compound	symmetry	case	theory	remark	work function [eV]
tetragonal TiTa	P4/nmm	(001) slab, d_slab = 12.9 Å	r2SCAN+rVV10	-	3.36
CrAl4	I4/m	(100) surface, 9.7 Å film	r2SCAN meta-GGA	doubtful	4.62
Sc2ZrCoCu2Al3	Amm2	(010) surface, 5.7 Å film	DFT (PBEsol)	-	3.28
monoclinic Sn6AsTe3S2	C2/m	(010) slab, d_slab = 6.4 Å	r2SCAN+SOC	-	4.45
L21 VNi2Ga	-	(110) slab, d_slab = 4.0 Å	DFT (PBEsol)	-	4.85
hexagonal Ti4Co3	P63/m	(0001) slab, d_slab = 4.2 Å	DFT (PBEsol)	-	3.20
tetragonal W5Ir4Ni	P4/mmm	(110) slab, d_slab = 7.7 Å	r2SCAN meta-GGA	-	4.80
tetragonal ScRhPtIn	I-4m2	(100) slab, d_slab = 6.4 Å	r2SCAN meta-GGA	-	4.00
tetragonal TiNbMoZn	P4mm	(110) slab, d_slab = 9.2 Å	DFT (PBEsol)	-	4.62
Zr2Se3Te	Cm	sheet, 1 layer	rVV10	-	5.16
Au2Cu	I4/mmm	(001) surface, 22.9 Å film	r2SCAN+rVV10	-	5.01
Sb3Se4	-	neutral Sb-site vacancy (site 1 of 2) in a sheet, 28 atoms per supercell	r2SCAN meta-GGA	doubtful	5.27